Simulation summary

a-In-Ga-O (cation ratio In:Ga = 2:1), O atom (of a hydroxyl; neighbours In at 2.18 Å (which has 6 O), Ga at 2.24 Å (6 O), In at 2.25 Å (6 O); H at 0.979 Å; 0.98 Å from the defect) at interstitial H (charge +1; as a hydroxyl; nearest metals Ga at 2.6 Å, In at 2.7 Å, In at 2.8 Å, In at 2.8 Å and Ga at 3.1 Å), 1 eV broadening, energy scale calibrated to ZnO's measured peak; r2SCAN with a full core hole (remark: not checked against measurements; a learned potential made the glass); peak absorption cross section at the oxygen K edge (1st peak out of 2): 1.48 Mb; cross section at the 2nd of 2 maxima in the O K-edge NEXAFS: 0.81 Mb
amorphous Ga-Zn oxide (Ga:Zn = 1:2), O atom (neighbours Ga at 1.83 Å (which has 4 O), Zn at 1.92 Å (4 O), Zn at 1.98 Å (5 O), Zn at 2.47 Å (5 O)), defect-free, quenched sample 4, 1 eV broadening, energy scale calibrated to ZnO's measured peak; r2SCAN with a full core hole (remark: not checked against measurements; a learned potential made the glass); peak absorption cross section at the oxygen K edge (1st peak out of 3): 1.14 Mb; cross section at the 2nd of 3 maxima in the O K-edge NEXAFS: 0.98 Mb; O K-edge absorption cross section at the 3rd of 3 peaks: 0.43 Mb